DFT results

In3P2As (Cm)
functional: GGA-PBE
formation energy per atom: -0.25 eV per atom

RhSb2Se8 (P-1)
functional: revPBE
remark: doubtful: it includes the strain energy of another functional's geometry
formation energy per atom: -0.03 eV per atom

Na4Li2ZnGa2 intermetallic (Cm)
functional: AM05
remark: doubtful: it includes the strain energy of another functional's geometry
formation energy per atom: 0.03 eV per atom

alpha-magnesium hydride (P42/mnm)
functional: r²SCAN+D3(BJ)
remark: doubtful: it includes the strain energy of another functional's geometry
formation energy per atom: -0.28 eV per atom
lab value: formation enthalpy = -74.5 kJ/mol (rutile type, 298 K)

NbTiS4 (niobium titanium sulfide) (Pmn21)
functional: GGA-PBEsol
formation energy per atom: -1.11 eV per atom

Ga2Al2Sb3As (Cm)
functional: SevenNet-0+D3(BJ) (machine-learned potential)
formation energy per atom: -0.15 eV per atom

In4AlGaAs6 (Cm)
functional: PET-MAD-S 1.6+D3(BJ) (machine-learned potential)
formation energy per atom: -0.41 eV per atom

1T-titanium diselenide (P-3m1)
functional: PBE+D3(BJ)
formation energy per atom: -1.12 eV per atom

Si4C2SnGe (I-4)
functional: GGA-PBEsol
formation energy per atom: 0.22 eV per atom

NbMoS3Se (P3m1)
functional: DFT-LDA
remark: doubtful: it includes the strain energy of another functional's geometry
formation energy per atom: -1.05 eV per atom

WRuSi (tungsten ruthenium silicide) (P-62m)
functional: GGA-PBEsol
remark: doubtful: it includes the strain energy of another functional's geometry
formation energy per atom: -0.26 eV per atom

epsilon-Cu3Sn (Pmmn)
functional: PET-OMat-S (machine-learned potential)
formation energy per atom: 0.00 eV per atom
lab value: formation enthalpy = -32.8 kJ/mol (orthorhombic Cu3Ti type)

Ge2Sb2S2Te3 (Cm)
functional: PET-MAD-S 1.6 (machine-learned potential)
formation energy per atom: -0.07 eV per atom

TiIrSi2 (titanium iridium silicide) (Pmn21)
functional: PET-MAD-S 1.6 (machine-learned potential)
formation energy per atom: -0.62 eV per atom

ThCr2Si2-type LaPd2As2
functional: optB86b-vdW
remark: doubtful: it includes the strain energy of another functional's geometry
formation energy per atom: -0.90 eV per atom

CdMnSeTe (R3m)
functional: GGA-PBE
remark: not the ground state; doubtful: it includes the strain energy of another functional's geometry
formation energy per atom: -0.43 eV per atom